Computed values

- trigonal PdSnV$_6$ (P3): PET-OMAD-S (machine-learned potential) shear modulus (VRH average) 61.86 GPa, Hill Young's modulus E$_H$ 166.6 GPa, elastic tensor component C$_{11}$ 257.0 GPa, elastic tensor component C$_{12}$ 133.7 GPa, elastic tensor component C$_{13}$ 150.1 GPa, elastic tensor component C$_{33}$ 251.0 GPa
- tetragonal CuGaPdPt (P4mm): PET-OMAD-S (machine-learned potential) shear modulus (VRH average) 56.96 GPa, Hill Young's modulus E$_H$ 154.1 GPa, elastic tensor component C$_{11}$ 254.7 GPa, elastic tensor component C$_{12}$ 125.1 GPa, elastic tensor component C$_{13}$ 153.8 GPa, elastic tensor component C$_{33}$ 197.2 GPa
- Ta6ZnAu (P4/mmm): PET-OMAD-S (machine-learned potential) shear modulus (VRH average) 54.89 GPa, Hill Young's modulus E$_H$ 149.5 GPa, elastic tensor component C$_{11}$ 222.1 GPa, elastic tensor component C$_{12}$ 187.4 GPa, elastic tensor component C$_{13}$ 138.8 GPa, elastic tensor component C$_{33}$ 246.5 GPa
- orthorhombic CaSe$_2$Y (Imma): PET-OMat-S (machine-learned potential) shear modulus (VRH average) 35.87 GPa, Hill Young's modulus E$_H$ 89.71 GPa, max. Γ phonon freq. (computed cell) 215.2 1/cm, configurational energy (P4/mmm ordering taken as zero) -2.967 meV per atom, Voigt-Reuss-Hill Poisson ratio ν$_{VRH}$ 0.250, polycrystalline longitudinal elastic wave velocity v$_l$ 4.748 km/s
- tetragonal CoNi$_2$Pd$_2$ (I4mm): EAM (force field) shear modulus (VRH average) 52.87 GPa, Hill Young's modulus E$_H$ 142.9 GPa, elastic tensor component C$_{11}$ 243.7 GPa, elastic tensor component C$_{12}$ 95.45 GPa, elastic tensor component C$_{13}$ 143.4 GPa, elastic tensor component C$_{33}$ 187.7 GPa
- monoclinic NbO$_8$P$_2$Rb (C2/m): PET-OMAD-S (machine-learned potential) (remark: doubtful: the cell is unstable against strain in DFT) shear modulus (VRH average) 16.48 GPa, Hill Young's modulus E$_H$ 41.16 GPa, Voigt-Reuss-Hill Poisson ratio ν$_{VRH}$ 0.249, polycrystalline longitudinal elastic wave velocity v$_l$ 3.948 km/s, S-wave velocity of the polycrystalline material 2.283 km/s, Debye temperature (elastic) 298.7 K
- RuNi2Pt2Pd (I4mm): PET-OMat-S (machine-learned potential) shear modulus (VRH average) 87.32 GPa, Hill Young's modulus E$_H$ 231.3 GPa, max. Γ phonon freq. (computed cell) 232.7 1/cm, configurational energy (I-4m2 ordering taken as zero) 12.50 meV per atom, Voigt-Reuss-Hill Poisson ratio ν$_{VRH}$ 0.324, polycrystalline longitudinal elastic wave velocity v$_l$ 4.823 km/s
- orthorhombic SSe$_2$Te$_3$Zn$_6$ (Aem2): Stillinger-Weber (force field) shear modulus (VRH average) 32.45 GPa, Hill Young's modulus E$_H$ 85.70 GPa, max. Γ phonon freq. (computed cell) 408.3 1/cm, configurational energy (Pmm2 ordering taken as zero) -0.750 meV per atom, Voigt-Reuss-Hill Poisson ratio ν$_{VRH}$ 0.321, polycrystalline longitudinal elastic wave velocity v$_l$ 4.812 km/s
- hexagonal B$_3$Os$_2$ (P6$_3$/mmc): MACE-MPA-0 (machine-learned potential) shear modulus (VRH average) 154.8 GPa, Hill Young's modulus E$_H$ 399.0 GPa, elastic tensor component C$_{11}$ 482.0 GPa, elastic tensor component C$_{12}$ 218.6 GPa, elastic tensor component C$_{13}$ 206.0 GPa, elastic tensor component C$_{33}$ 620.5 GPa
- rhombohedral BrH$_2$La (R-3m): PET-OMAD-S+D3(BJ) (machine-learned potential) shear modulus (VRH average) 20.84 GPa, Hill Young's modulus E$_H$ 54.04 GPa, elastic tensor component C$_{11}$ 115.1 GPa, elastic tensor component C$_{12}$ 63.81 GPa, elastic tensor component C$_{13}$ 11.43 GPa, elastic tensor component C$_{33}$ 51.50 GPa
- monoclinic Ga$_4$NP$_2$Sb (Pm): PET-MAD-S 1.6 (machine-learned potential) shear modulus (VRH average) 41.37 GPa, Hill Young's modulus E$_H$ 105.5 GPa, Voigt-Reuss-Hill Poisson ratio ν$_{VRH}$ 0.276, estimated Vickers hardness (empirical correlation) 6.247 GPa, polycrystalline longitudinal elastic wave velocity v$_l$ 5.159 km/s, S-wave velocity of the polycrystalline material 2.870 km/s
- SSeTe4Zn6 (P3m1, #156): MACE-MPA-0 (machine-learned potential) shear modulus (VRH average) 20.06 GPa, Hill Young's modulus E$_H$ 52.72 GPa, elastic tensor component C$_{11}$ 74.08 GPa, elastic tensor component C$_{12}$ 37.50 GPa, elastic tensor component C$_{13}$ 27.23 GPa, elastic tensor component C$_{33}$ 93.21 GPa
- trigonal AgCo$_8$Ni (P3m1): EAM (force field) shear modulus (VRH average) 56.97 GPa, Hill Young's modulus E$_H$ 153.3 GPa, elastic tensor component C$_{11}$ 238.6 GPa, elastic tensor component C$_{12}$ 141.1 GPa, elastic tensor component C$_{13}$ 108.6 GPa, elastic tensor component C$_{33}$ 294.5 GPa
- tetragonal Ga$_3$NbTi$_4$ (I4/mmm): MACE-MPA-0 (machine-learned potential) shear modulus (VRH average) 38.79 GPa, Hill Young's modulus E$_H$ 105.8 GPa, elastic tensor component C$_{11}$ 190.7 GPa, elastic tensor component C$_{12}$ 66.47 GPa, elastic tensor component C$_{13}$ 126.5 GPa, elastic tensor component C$_{33}$ 147.0 GPa
- orthorhombic PoSZr (Pnma): rVV10 shear modulus (VRH average) 14.41 GPa, Hill Young's modulus E$_H$ 37.15 GPa, Voigt-Reuss-Hill Poisson ratio ν$_{VRH}$ 0.288
- tetragonal Li$_8$Pt (I4/mmm): PET-OMAD-S (machine-learned potential) shear modulus (VRH average) 11.75 GPa, Hill Young's modulus E$_H$ 29.75 GPa, elastic tensor component C$_{11}$ 40.89 GPa, elastic tensor component C$_{12}$ 10.88 GPa, elastic tensor component C$_{13}$ 11.68 GPa, elastic tensor component C$_{33}$ 40.15 GPa
- triclinic C$_{28}$H$_{26}$Pb$_2$ (P-1): SevenNet-0+D3(BJ) (machine-learned potential) shear modulus (VRH average) 3.45 GPa, Hill Young's modulus E$_H$ 9.31 GPa, Voigt-Reuss-Hill Poisson ratio ν$_{VRH}$ 0.350
- cubic CuSn$_2$ (Fm-3m): r2SCAN shear modulus (VRH average) 12.64 GPa, Hill Young's modulus E$_H$ 35.83 GPa, elastic tensor component C$_{11}$ 113.1 GPa, elastic tensor component C$_{12}$ 51.40 GPa, elastic tensor component C$_{44}$ 6.26 GPa, Voigt-Reuss-Hill Poisson ratio ν$_{VRH}$ 0.417
- cubic Ir$_3$Nb (Pm-3m): PET-OMat-S (machine-learned potential) shear modulus (VRH average) 191.0 GPa, Hill Young's modulus E$_H$ 469.9 GPa, elastic tensor component C$_{11}$ 475.1 GPa, elastic tensor component C$_{12}$ 197.9 GPa, elastic tensor component C$_{44}$ 236.7 GPa, Voigt-Reuss-Hill Poisson ratio ν$_{VRH}$ 0.230
- cubic Co$_2$FeSi (Fm-3m): PET-OMat-S (machine-learned potential) shear modulus (VRH average) 66.03 GPa, Hill Young's modulus E$_H$ 177.1 GPa, elastic tensor component C$_{11}$ 221.0 GPa, elastic tensor component C$_{12}$ 167.7 GPa, elastic tensor component C$_{44}$ 119.1 GPa, Voigt-Reuss-Hill Poisson ratio ν$_{VRH}$ 0.341
- Ti2CrPt (Ama2): MACE-MPA-0 (machine-learned potential) (remark: not the ground state) shear modulus (VRH average) 68.42 GPa, Hill Young's modulus E$_H$ 179.9 GPa, Voigt-Reuss-Hill Poisson ratio ν$_{VRH}$ 0.315, polycrystalline longitudinal elastic wave velocity v$_l$ 5.183 km/s, S-wave velocity of the polycrystalline material 2.695 km/s, Debye temperature (elastic) 363.2 K
- tetragonal CdGa$_2$MgPd$_4$ (P4/mmm): MACE-MPA-0 (machine-learned potential) shear modulus (VRH average) 22.98 GPa, Hill Young's modulus E$_H$ 64.69 GPa, Voigt-Reuss-Hill Poisson ratio ν$_{VRH}$ 0.407, polycrystalline longitudinal elastic wave velocity v$_l$ 3.990 km/s, S-wave velocity of the polycrystalline material 1.579 km/s, Debye temperature (elastic) 212.3 K
- triclinic Hg$_4$SSe$_3$ (P-1): PET-MAD-S 1.6+D3(BJ) (machine-learned potential) shear modulus (VRH average) 10.22 GPa, Hill Young's modulus E$_H$ 26.56 GPa, max. Γ phonon freq. (computed cell) 321.4 1/cm, configurational energy (Pm ordering taken as zero) -0.511 meV per atom, Voigt-Reuss-Hill Poisson ratio ν$_{VRH}$ 0.300
- trigonal CaO$_6$SZr (P312): BEEF-vdW shear modulus (VRH average) 47.73 GPa, Hill Young's modulus E$_H$ 124.2 GPa, elastic tensor component C$_{11}$ 248.6 GPa, elastic tensor component C$_{12}$ 134.6 GPa, elastic tensor component C$_{13}$ 40.62 GPa
- rhombohedral CoMn$_3$Sn$_2$V$_2$ (R3m): MACE-MPA-0 (machine-learned potential) shear modulus (VRH average) 53.15 GPa, Hill Young's modulus E$_H$ 140.1 GPa, elastic tensor component C$_{11}$ 212.7 GPa, elastic tensor component C$_{12}$ 96.58 GPa, elastic tensor component C$_{13}$ 76.33 GPa, elastic tensor component C$_{33}$ 231.2 GPa
- monoclinic Nb$_3$W$_2$ (C2/m): PET-OMat-S (machine-learned potential) shear modulus (VRH average) 45.87 GPa, Hill Young's modulus E$_H$ 128.4 GPa, Voigt-Reuss-Hill Poisson ratio ν$_{VRH}$ 0.400, polycrystalline longitudinal elastic wave velocity v$_l$ 4.710 km/s, S-wave velocity of the polycrystalline material 1.924 km/s, Debye temperature (elastic) 250.6 K
- orthorhombic CoNiTa$_4$ (Cccm): PET-OMat-S (machine-learned potential) shear modulus (VRH average) 72.06 GPa, Hill Young's modulus E$_H$ 193.9 GPa, max. Γ phonon freq. (computed cell) 318.9 1/cm, configurational energy (Cmme ordering taken as zero) -3.085 meV per atom, Voigt-Reuss-Hill Poisson ratio ν$_{VRH}$ 0.345, polycrystalline longitudinal elastic wave velocity v$_l$ 4.516 km/s
- CaCoNi3O8 (R-3m): CHGNet 0.3.0 (machine-learned potential) shear modulus (VRH average) 15.43 GPa, Hill Young's modulus E$_H$ 43.03 GPa, elastic tensor component C$_{11}$ 148.6 GPa, elastic tensor component C$_{12}$ 82.60 GPa, elastic tensor component C$_{13}$ 34.73 GPa, elastic tensor component C$_{33}$ 72.66 GPa
- SnTe3 (P4/nmm): PET-OMat-S (machine-learned potential) shear modulus (VRH average) 11.92 GPa, Hill Young's modulus E$_H$ 32.78 GPa, elastic tensor component C$_{11}$ 64.71 GPa, elastic tensor component C$_{12}$ 46.03 GPa, elastic tensor component C$_{13}$ 25.58 GPa, elastic tensor component C$_{33}$ 70.28 GPa
- monoclinic MoSe$_2$ (C2/m): rVV10 shear modulus (VRH average) 26.02 GPa, Hill Young's modulus E$_H$ 66.27 GPa, Voigt-Reuss-Hill Poisson ratio ν$_{VRH}$ 0.273
- BaSrHgGe (F-43m): PET-OMAD-S (machine-learned potential) shear modulus (VRH average) 20.47 GPa, Hill Young's modulus E$_H$ 50.90 GPa, elastic tensor component C$_{11}$ 61.96 GPa, elastic tensor component C$_{12}$ 18.65 GPa, elastic tensor component C$_{44}$ 19.71 GPa, Voigt-Reuss-Hill Poisson ratio ν$_{VRH}$ 0.244
- tetragonal NiRu$_2$Ti (P4/mmm): MACE-MPA-0 (machine-learned potential) shear modulus (VRH average) 75.14 GPa, Hill Young's modulus E$_H$ 200.2 GPa, elastic tensor component C$_{11}$ 301.0 GPa, elastic tensor component C$_{12}$ 169.9 GPa, elastic tensor component C$_{13}$ 180.3 GPa, elastic tensor component C$_{33}$ 194.6 GPa